Within MS1, a neutral tin-site vacancy (next to 1 Ge, 2 Si and 1 Sn) in ordered Sn0.3125Ge0.25Si0.4375 (space group Pm, #6) (32-atom simulation cell) is found to have a calculated HOMO-LUMO energy gap ΔE_HL of 0.000 eV. Within TM, the (100) surface of FeCrV (space group P4/nmm, #129) (film thickness 7.1 Å) (remark: doubtful: it includes the strain energy of another functional's geometry) is found to have a surface energy γ of 3.58 J/m². ScTiP (space group P4/nmm) was studied in r2SCAN, where its cell length a equals 3.752 Å and its cell length c equals 7.080 Å. Within r2SCAN, IrMo2VZr2 (space group Cmcm, #63) is found to have a density of electronic states g(E) within roughly 0.4 eV on either side of the Fermi level of 0.772 states/eV per atom and an enthalpy of mixing ΔH_mix from the P63/mmc end members Zr2V3Ir and Zr2Mo3Ir of -20.75 meV per atom. Within PBEsol, the (101) surface of AuAl (space group P4/nmm) (8.8 Å film) is found to have a surface energy γ of 1.26 J/m². V3Ta4 (space group C2/m, #12) was studied in PBEsol, where its cell length a equals 7.736 Å, its cell length b equals 4.467 Å, its cell length c equals 6.850 Å, its theoretical density equals 13.27 g cm⁻³, its ⟨d_NN⟩ equals 2.665 Å and its average distance between V and its 8 nearest neighbours equals 2.712 Å. Mg2Pd10Al3Ga (space group Amm2) was studied in r2SCAN, where its E_f equals -0.76 eV/atom. The (110) surface of AuMoZr2 (space group P4/mmm, #123) (film thickness 4.8 Å) was studied in r2SCAN, where its ⟨d_NN⟩ equals 2.706 Å, its slab thickness d between the centres of the outermost atoms equals 2.347 Å and its separation of the closest pair of atoms equals 2.654 Å.